DFT results

compound  case  theory  remark  ΔE$_{seg}$ referenced to the film's central layers (negative if exothermic) [eV per La]
unsupported 6-cation-layer (010) slab cleaved from ferroelectric o-ZrO$_{2}$ (Pca21)  polar axis ∥ c, uncapped, 2×1 cell, Zr-site La doping in the first subsurface cation plane, 2 La and 1 O vacancy per 54 Å²  r2SCAN on r2SCAN+rVV10 geometries  the same calculation in r2SCAN+rVV10 missed its lab check; the doped film is only metastable with the dopants in the middle  -0.038
substrate-free HfO$_{2}$ film 6 cation layers thick, cut parallel to the (111) plane of the monoclinic P21/c crystal  clean film with 2 La on the Hf sublattice and 1 O vacancy per cell (A = 49 Å²), La in the cation layer nearest the vacuum  r2SCAN on r2SCAN+rVV10 geometries  the same calculation in r2SCAN+rVV10 missed its lab check  -1.721
unsupported 6-cation-layer (001) slab cleaved from ferroelectric o-Hf$_{0.5}$Zr$_{0.5}$O$_{2}$ (Pca21)  c as polar axis, alternating Hf and Zr planes, 1×2 cell, positive face terminated by 2 OH⁻ and negative face by 2 H⁺, 2 La for Hf with 1 O vacancy per cell of 53 Å², dopants in the outermost cation layer on the positive side  LDA on r2SCAN+rVV10 geometries  the same calculation in r2SCAN+rVV10 missed its lab check; includes a lasting rearrangement of the host; includes a rearrangement of a face with the dopants in the middle  -0.799
6-cation-layer unsupported (101) slab of anatase TiO$_{2}$ (space group I41/amd)  2×1 cell, bare, 1 La on Ti sites and 1 F on O sites per 39 Å² cell, dopants in the second cation layer  r2SCAN+rVV10  this method missed its lab check  -0.239